First-principles data

## LaHfCo6B4 (space group Pmmm)
r2SCAN meta-GGA results
energy of formation: -0.36 eV per atom

## HfPtCu (space group I4mm)
r2SCAN meta-GGA results
states at the Fermi level per eV per atom of its element (Hf 5d): 0.47
states at the Fermi level per eV per atom of its element (Pt 5d): 0.15
states at the Fermi level per eV per atom of its element (Cu 3d): 0.030

## ZrFe4P12 (space group Im-3)
r2SCAN meta-GGA results
interband onset: 0.70 eV
sunlight absorbed by an opaque piece: 52 %
daylight through a 10 nm film: 25 %
mean interband ε2 from 800 to 2500 nm: 15

## ZrMn6Sn4Ge2 (space group P6/mmm)
r2SCAN meta-GGA results
energy of formation: -0.20 eV per atom

## CsRb2CeF6 (space group P21/c)
r2SCAN+U results
field gradient Vzz (Cs): -10.5 ×10²¹ V/m²
field gradient's asymmetry (Cs): 0.17
quadrupole coupling size (Cs): 0.872 MHz
highest NQR line (Cs): 0.186 MHz
field gradient Vzz (Rb): -3.95 ×10²¹ V/m²
field gradient's asymmetry (Rb): 0.82

## FrCu(SO4)2 (space group P-1)
HSE06 hybrid DFT results
calculated band gap: 2.21 eV

## Ti5Sn2N3 (space group R-3m)
r2SCAN meta-GGA results
shear modulus: 87.5 GPa
Young's modulus: 223 GPa
Poisson ratio: 0.27
density: 6.48 g/cm³
hydrostatic bulk modulus: 163 GPa
universal anisotropy index: 0.21

## CaNi2P4 (space group Fddd)
r2SCAN meta-GGA results
volume: 16.1 Å³ per atom

## LaY4Te5 (space group Immm)
r2SCAN+rVV10 results
wavelength (dip in reflectance): 470 nm
reflectance (dip in reflectance): 9 %

## C14H14N2O6Sn (space group C2/c)
HSE06 hybrid DFT results
calculated band gap: 4.21 eV

## BaSr2CoO5 (space group I4/mcm)
r2SCAN+U results
bulk over shear modulus: 1.71
longitudinal sound speed: 5.35 km/s
transverse sound speed: 3.07 km/s
mean sound speed: 3.41 km/s
Debye temperature: 408 K
minimum lattice thermal conductivity: 1.0 W/(m K)

## Ba2Cd2O2TeS (space group P3m1)
r2SCAN+rVV10 results
electrons per atom (filled shells, Te 5s): 1.9
band centre from the valence band top (filled shells, Te 5s): -10.66 eV
electrons per atom (filled shells, Te 5p): 5.2
band centre from the valence band top (filled shells, Te 5p): -1.96 eV
electrons per atom (filled shells, S 3p): 5.2
band centre from the valence band top (filled shells, S 3p): -2.77 eV